First-principles data

With r²SCAN+rVV10, we obtain for Pd(001) on HfGeO4(112) (scheelite structure) an interlayer distance at the interface of 1.57 Å.
Calculations on a TiAl (101) coating on YPO4 (100) with r²SCAN+rVV10 yield an interlayer distance at the interface of 1.91 Å.
With r²SCAN+rVV10, we obtain for a V (110) coating on polar orthorhombic hafnia-structured HfO2 (210) an interlayer distance at the interface of 1.38 Å.
Calculations on In(101) on PdCoO2(01−11) (delafossite structure) with r²SCAN+rVV10 yield an interlayer distance at the interface of 1.07 Å.